DFT results

compound  functional  remark  result
Fm-3m AcH2(111)/P-3m1 MgBr2(0001)  r2SCAN+rVV10  this method failed a lab check: work of separation  work of separation 0.229 J/m²
Fm-3m K2S(111)/Fm-3m BaS(100)  r2SCAN+rVV10  -  work of separation 0.383 J/m²; minimum interfacial distance 3.05 angstrom; interface dipole Δ -1.11 eV
Fm-3m KBr(100)/F-43m Li2AgSb(100)  r2SCAN+rVV10  -  work of separation 0.496 J/m²; minimum interfacial distance 2.70 angstrom; interface dipole Δ -1.50 eV
Fm-3m ScSe(100)/Fm-3m Rb2Se(110)  r2SCAN+rVV10  this method failed a lab check: work of separation  work of separation 0.472 J/m²